Calculated properties

[harmonic transition-state theory on rev-vdW-DF2] AlI₃(a) → AlI₂(a) + I(a) on the Mo(111) facet (remark: this method missed its lab check on barriers; it probably has a faster way to split): log10 of the forward rate constant in s⁻¹ (200 °C) = 11.5, log10 of the forward rate constant in s⁻¹ (300 °C) = 11.6, log10 of the forward rate constant in s⁻¹ (400 °C) = 11.7, log10 of the backward rate constant in s⁻¹ (300 °C, per site at unit coverages) = 6.0, log10 of the reaction probability per collision from the gas (300 °C) = 0.0
[r2SCAN] molybdenite (MoS₂) (P6₃/mmc, hexagonal), complex formed by a Ta dopant on a Mo site and an O dopant on a S site (TaMo–OS), 2H polytype, at the measured lattice, charge -1, Cs symmetry, local vibrational mode: the highest of 3: harmonic wavenumber = 552 cm-1, harmonic wavenumber (¹⁸O in place of ¹⁶O at the defect's O) = 525 cm-1
[HSE06 ΔSCF on r2SCAN+rVV10 geometries] zinc-blende ZnS(110), with one H2S for each top Zn, a third of them split into SH and H, surface S atom (bonded to H and Zn, and to Hf of the adsorbate; 0.3 Å below the adsorbate-free surface's top heavy atom; one of 2 alike) beside the adsorbed product of the step S-H* + HfCl4 → S-HfCl3* + HCl, coverage 0.82 per nm² (remark: its lab check passed, but had no case like this; the surface is metastable, as it has a lower form; the product may have lower forms): core-level S 2p3/2 binding energy (from the vacuum level of the adsorbate-free surface, calibrated to one measured line) = 167.18 eV, core-level S 2p3/2 binding-energy shift (relative to the substrate's own line) = 0.82 eV
[r2SCAN-D4//ωB97X-D3(BJ)] gas-phase dissociative ionization e⁻ + GaBr3(NCMe) → GaBr2(NCMe) + Br⁺ + 2 e⁻, NCMe: acetonitrile (remark: not checked against measurements): thermochemical threshold energy at 0 K = 15.54 eV
[r2SCAN] NiSi₂ (Fm3̄m, cubic), isolated [100] nanowire with a diameter of 1.05 nm, made, 36 atoms per repeat, as Ni12Si24: density of states at the Fermi level = 0.291 states/(eV atom)
[LAK on r2SCAN geometries] Ga₂O₃ with an amorphous structure, O atom (bonded to 3 Ga at 1.87 to 1.88 Å), defect-free, quenched sample 4 (remark: such values missed their lab check; a learned potential made the glass): quadrupole coupling C_Q of ¹⁷O = 5.83 MHz
[HSE06] Ni₂P₂Sr (I4/mmm, tetragonal), r2SCAN structure: product ρλ of resistivity and mean free path (constant mean free path, along a) = 8.61 ×10⁻¹⁶ Ω m², product ρλ of resistivity and mean free path (constant mean free path, along c) = 25.9 ×10⁻¹⁶ Ω m², product ρλ of resistivity and mean free path (constant mean free path, from the conductivity's mean over directions) = 11.1 ×10⁻¹⁶ Ω m²
[ωB97M-V/SMD//B3LYP-D4 with 12 explicit outer waters] [As(C₂H₃O₂)(OH)₂](aq), trigonal pyramidal, singlet, ligand bound by 1 carboxyl O; ligand, in any protonation state: acetate: total intrinsic atomic orbital charge on the outer waters = -0.01 e
[r2SCAN-D4//ωB97X-D3(BJ)] gaseous Ru(PH3), name: (phosphine)ruthenium (remark: the singlet is spin-contaminated, so the true gap is probably about twice this; a species has a lower, rearranged form): electronic energy of the singlet relative to the triplet = 0.10 eV
[rev-vdW-DF2] RuF₄* → RuF₃* + F* on I-precovered, Al-terminated RuAl(100) (4.7 I/nm²), 1.07 nm² cell (remark: this method puts whole depositions too far uphill): reaction energy (each species adsorbed separately) = -0.90 eV
[r2SCAN] low-density non-crystalline InGaZnO₄ (mass density 4.75 g/cm³), Ga atom (bonded to 5 O; 2.51 Å from the defect) at interstitial H (charge +1; as a hydroxyl; nearest metals Ga at 2.5 Å, In at 2.8 Å, In at 2.9 Å, In at 3.0 Å and In at 3.0 Å) (remark: not checked against measurements; a learned potential made the glass; includes a lasting rearrangement of the glass; without the cell's charged background, about 0.2 eV higher per unit of positive charge; with the core hole its sign may differ): initial-state Ga 1s binding-energy shift (relative to its element's mean in the defect-free film) = 0.07 eV, initial-state Ga 1s binding-energy shift (relative to the same atom without the defect) = 0.17 eV
[HSE06 on r2SCAN geometries] In₂O₃ with an amorphous structure, O atom (bonded to 4 In; 3.44 Å from the defect) at interstitial H (charge -1; as a hydroxyl; nearest metals In at 2.4 Å, In at 2.5 Å, In at 2.6 Å, In at 2.8 Å and In at 3.1 Å) (remark: such values missed their lab check; a learned potential made the glass; the structure isn't a minimum in HSE06; metals trap two of the electrons, and in HSE06 such forms are almost never as stable as charge +1; includes a lasting rearrangement of the glass): quadrupole coupling C_Q of ¹⁷O = 3.02 MHz
[PBEsol on HSE06 geometries] monoclinic HfO2(001) on amorphous SiO2, O vacancy (charge 0; 1.5 Å into the monoclinic HfO2 from the interface; nearest its centre are Hf at 2.0 Å, Hf at 2.1 Å and Hf at 2.3 Å) in a stack (remark: atoms' shifts narrowly missed their lab check; one small model of the interface): initial-state O 1s binding-energy shift caused by the defect (one atom 3.6 Å from the defect's centre) = 0.01 eV, initial-state Hf 4f binding-energy shift caused by the defect (one atom 3.9 Å from the defect's centre) = 0.01 eV
[HSE06] BN (F4̄3m, cubic), complex formed by interstitial H and a C dopant on a B site (Hᵢ–C_B), in its lowest form at each charge (remark: not checked against measurements): lowest principal value of the elastic dipole (positive if it expands the crystal) (charge 0) = -0.9 eV, middle principal value of the elastic dipole (positive if it expands the crystal) (charge 0) = -0.9 eV, highest principal value of the elastic dipole (positive if it expands the crystal) (charge 0) = 37.8 eV
[LC-ωPBE-D3(BJ)/SMD//B3LYP-D4] aqueous Ge–H oxidation of Ge, modeled by the cluster GeH(GeH₃)₂-H, with HO₂⁻ as the oxidizing agent, 6 further explicit waters, etchant at 1 mol/L, one-step oxidation (remark: this method missed its lab check; ωB97M-V's barriers for Ge and SiGe are far above those from measured etch rates): Gibbs energy barrier at 25 °C (largest rise from the reactants or any minimum reached first) = 155.3 kJ/mol, log10 of the Eyring rate per bond in s⁻¹ (25 °C, 1 mol/L of etchant) = -14.4
[rev-vdW-DF2//r2SCAN+rVV10] Cu(110) surface carrying 22.3 adsorbed oxygen atoms per nm², with no termination before adsorption, reaction H2O(g) → O(surface) + H2(g), 0.72 nm² cell (remark: r2SCAN+rVV10 missed its lab check; a rebuilt layer, which a real surface needn't reach; r2SCAN+rVV10's magnetism here may be an artefact): mean reaction energy (from zero up to this coverage) = 0.98 eV